Computed values

CdMg5S6 (C2/m) by a photodiode's simulation (drift-diffusion, with HSE06's gap and AMSET on r²SCAN's bands) -> photodiode f_3dB 2.94 GHz, efficiency-bandwidth product 0.03 GHz, saturation current density J_sat 622.3 A/cm², quantum efficiency under 355 nm illumination 1 %
SbScTe3 (Pnma) by a photodiode's simulation (drift-diffusion, with HSE06's gap and AMSET on r²SCAN's bands) -> photodiode f_3dB 7.70 GHz, efficiency-bandwidth product 7.70 GHz, saturation current density J_sat 1368.3 A/cm²
Ag2GeMgTe4 (I-42m), wavelength: 780, thickness: 2000, diameter: 20, bias: 3, gap: HSE06, bands: hse06 by a photodiode's simulation (drift-diffusion, with HSE06's gap and carriers and r²SCAN+rVV10's spectrum) -> photodiode f_3dB 18.68 GHz, quantum efficiency under 780 nm illumination 100 %, efficiency-bandwidth product 18.68 GHz, saturation current density J_sat 1023.5 A/cm²
monoclinic GaTe (C2/m) by a photodiode's simulation (drift-diffusion, with HSE06's gap and AMSET on r²SCAN's bands) -> photodiode f_3dB 27.87 GHz, efficiency-bandwidth product 26.92 GHz, saturation current density J_sat 4680.7 A/cm²
AgCuTe3Ti (C2/m) by a photodiode's simulation (drift-diffusion, with HSE06's gap and AMSET on r²SCAN's bands) -> photodiode f_3dB 14.37 GHz, efficiency-bandwidth product 14.367 GHz, saturation current density J_sat 2698.3 A/cm², quantum efficiency under 470 nm illumination 100 %
AsInSe (Pm), wavelength: 850, thickness: 600, diameter: 5, bias: 1.2, gap: HSE06, bands: hse06 by a photodiode's simulation (drift-diffusion, with HSE06's gap and carriers and r²SCAN+rVV10's spectrum) (remark: for evenly absorbed light, since the calculation absorbs none) -> photodiode f_3dB 10.97 GHz, saturation current density J_sat 3017.2 A/cm²
BiMgO3 (R3), wavelength: 430, thickness: 2000, diameter: 80, bias: 5, gap: HSE06, bands: semilocal by a photodiode's simulation (drift-diffusion, with HSE06's gap and AMSET on r²SCAN's bands) -> photodiode f_3dB 0.86 GHz, quantum efficiency under 430 nm illumination 100 %, efficiency-bandwidth product 0.86 GHz, saturation current density J_sat 105.5 A/cm²
ordered CdTe0.25S0.75 (I-42m), wavelength: 670, thickness: 2500, diameter: 30, bias: 5, gap: HSE06, bands: semilocal by a photodiode's simulation (drift-diffusion, with HSE06's gap and AMSET on r²SCAN's bands) -> photodiode f_3dB 9.68 GHz, quantum efficiency under 670 nm illumination 100 %, efficiency-bandwidth product 9.67 GHz, saturation current density J_sat 827.0 A/cm²
orthorhombic magnesium silicon nitride (Pna2_1) by a photodiode's simulation (drift-diffusion, with HSE06's gap and AMSET on r²SCAN's bands) (remark: for evenly absorbed light, since the calculation absorbs none) -> photodiode f_3dB 4.22 GHz, saturation current density J_sat 675.4 A/cm²
lithium zirconate (Li2ZrO3) (C2/m) by a photodiode's simulation (drift-diffusion, with HSE06's gap and AMSET on r²SCAN's bands) -> photodiode f_3dB 2.03 GHz, efficiency-bandwidth product 2.03 GHz, saturation current density J_sat 565.5 A/cm², quantum efficiency under 193 nm illumination 100 %
Bi2CaSe4 (R-3m) by a photodiode's simulation (drift-diffusion, with HSE06's gap and AMSET on r²SCAN's bands) -> photodiode f_3dB 3.99 GHz, efficiency-bandwidth product 3.99 GHz, saturation current density J_sat 667.2 A/cm², quantum efficiency under 780 nm illumination 100 %
calcium stannate (CaSnO3) (R-3) by a photodiode's simulation (drift-diffusion, with HSE06's gap and AMSET on r²SCAN's bands) (remark: for evenly absorbed light, since the calculation absorbs none) -> photodiode f_3dB 8.07 GHz, saturation current density J_sat 4339.3 A/cm²
AsSbSe3 (Pnma) by a photodiode's simulation (drift-diffusion, with HSE06's gap and AMSET on r²SCAN's bands) -> photodiode f_3dB 5.05 GHz, efficiency-bandwidth product 5.05 GHz, saturation current density J_sat 5821.7 A/cm²
hexagonal zinc telluride (P6_3mc) by a photodiode's simulation (drift-diffusion, with HSE06's gap and AMSET on r²SCAN's bands) -> photodiode f_3dB 42.49 GHz, efficiency-bandwidth product 35.33 GHz, saturation current density J_sat 12025.4 A/cm²
ordered GaTe0.25Se0.75 (P6_3mc) by a photodiode's simulation (drift-diffusion, with HSE06's gap and AMSET on r²SCAN's bands) -> photodiode f_3dB 48.65 GHz, efficiency-bandwidth product 33.64 GHz, saturation current density J_sat 6962.9 A/cm²
Mg3SeS2 (P-3m1), wavelength: 213, thickness: 1200, diameter: 40, bias: 3, gap: HSE06, bands: semilocal by a photodiode's simulation (drift-diffusion, with HSE06's gap and AMSET on r²SCAN's bands) -> photodiode f_3dB 9.83 GHz, quantum efficiency under 213 nm illumination 100 %, efficiency-bandwidth product 9.83 GHz, saturation current density J_sat 1144.3 A/cm²
silicon monoselenide (SiSe) (P2_1/c), wavelength: 800, thickness: 600, diameter: 5, bias: 1.2, gap: HSE06, bands: hse06 by a photodiode's simulation (drift-diffusion, with HSE06's gap and carriers and r²SCAN+rVV10's spectrum) -> photodiode f_3dB 9.86 GHz, quantum efficiency under 800 nm illumination 53 %, efficiency-bandwidth product 5.20 GHz, saturation current density J_sat 2909.9 A/cm²
I3TeTl (P2_1/c), wavelength: 355, thickness: 2000, diameter: 50, bias: 3, gap: HSE06, bands: semilocal by a photodiode's simulation (drift-diffusion, with HSE06's gap and AMSET on r²SCAN's bands) -> photodiode f_3dB 0.28 GHz, quantum efficiency under 355 nm illumination 100 %, efficiency-bandwidth product 0.28 GHz, saturation current density J_sat 22.9 A/cm²
spinel S4Sc2Zn by a photodiode's simulation (drift-diffusion, with HSE06's gap and AMSET on r²SCAN's bands) -> photodiode f_3dB 17.71 GHz, efficiency-bandwidth product 5.16 GHz, saturation current density J_sat 4126.1 A/cm², quantum efficiency under 470 nm illumination 29 %
NiAs-type barium oxide (P6_3/mmc) by a photodiode's simulation (drift-diffusion, with HSE06's gap and AMSET on r²SCAN's bands) -> photodiode f_3dB 2.14 GHz, efficiency-bandwidth product 2.14 GHz, saturation current density J_sat 298.3 A/cm², quantum efficiency under 248 nm illumination 100 %
defect chalcopyrite HgIn2Te4 by a photodiode's simulation (drift-diffusion, with HSE06's gap and AMSET on r²SCAN's bands) -> photodiode f_3dB 12.71 GHz, efficiency-bandwidth product 12.71 GHz, saturation current density J_sat 1084.2 A/cm², quantum efficiency under 670 nm illumination 100 %
NSbSr3 (P6_3/mmc) by a photodiode's simulation (drift-diffusion, with HSE06's gap and carriers and r²SCAN+rVV10's spectrum) (remark: for evenly absorbed light, since the calculation absorbs none) -> photodiode f_3dB 4.23 GHz, saturation current density J_sat 1372.8 A/cm²
potassium scandium tungstate (KScW2O8) (P-3m1) by a photodiode's simulation (drift-diffusion, with HSE06's gap and AMSET on r²SCAN's bands) -> photodiode f_3dB 1.11 GHz, efficiency-bandwidth product 1.11 GHz, saturation current density J_sat 77.5 A/cm², quantum efficiency under 193 nm illumination 100 %
BeS4Zn3 (I-42m), wavelength: 355, thickness: 2000, diameter: 50, bias: 3, gap: HSE06, bands: semilocal by a photodiode's simulation (drift-diffusion, with HSE06's gap and AMSET on r²SCAN's bands) (remark: for evenly absorbed light, since the calculation absorbs none) -> photodiode f_3dB 3.59 GHz, saturation current density J_sat 522.6 A/cm²
AsLa3S6 (Cmc2_1) by a photodiode's simulation (drift-diffusion, with HSE06's gap and AMSET on r²SCAN's bands) -> photodiode f_3dB 4.45 GHz, efficiency-bandwidth product 4.44 GHz, saturation current density J_sat 1068.8 A/cm²
BaCuLaSe3 (Pnma) by a photodiode's simulation (drift-diffusion, with HSE06's gap and AMSET on r²SCAN's bands) -> photodiode f_3dB 0.94 GHz, efficiency-bandwidth product 0.94 GHz, saturation current density J_sat 57.3 A/cm², quantum efficiency under 355 nm illumination 100 %
AlSiCN (Pca21), wavelength: 405, thickness: 400, diameter: 20, bias: 0.8, gap: HSE06, bands: semilocal by a photodiode's simulation (drift-diffusion, with HSE06's gap and AMSET on r²SCAN's bands) (remark: for evenly absorbed light, since the calculation absorbs none) -> photodiode f_3dB 43.76 GHz, saturation current density J_sat 17748.2 A/cm²
AgF6GeLi (P-31c) by a photodiode's simulation (drift-diffusion, with HSE06's gap and AMSET on r²SCAN's bands) -> photodiode f_3dB 0.72 GHz, efficiency-bandwidth product 0.72 GHz, saturation current density J_sat 25.1 A/cm², quantum efficiency under 193 nm illumination 100 %
ordered Sr0.8Ca0.2O (R-3m), wavelength: 248, thickness: 2000, diameter: 50, bias: 3, gap: HSE06, bands: semilocal by a photodiode's simulation (drift-diffusion, with HSE06's gap and AMSET on r²SCAN's bands) -> photodiode f_3dB 3.13 GHz, quantum efficiency under 248 nm illumination 100 %, efficiency-bandwidth product 3.13 GHz, saturation current density J_sat 483.2 A/cm²
chalcopyrite silver aluminum telluride by a photodiode's simulation (drift-diffusion, with HSE06's gap and AMSET on r²SCAN's bands) (remark: for evenly absorbed light, since the calculation absorbs none) -> photodiode f_3dB 6.70 GHz, saturation current density J_sat 961.6 A/cm²
Ga2SrTe4 (Cccm) by a photodiode's simulation (drift-diffusion, with HSE06's gap and AMSET on r²SCAN's bands) -> photodiode f_3dB 10.71 GHz, efficiency-bandwidth product 10.71 GHz, saturation current density J_sat 708.4 A/cm², quantum efficiency under 213 nm illumination 100 %
ordered GaSe0.5S0.5 (P-3m1) by a photodiode's simulation (drift-diffusion, with HSE06's gap and AMSET on r²SCAN's bands) -> photodiode f_3dB 22.86 GHz, efficiency-bandwidth product 7.80 GHz, saturation current density J_sat 5152.0 A/cm²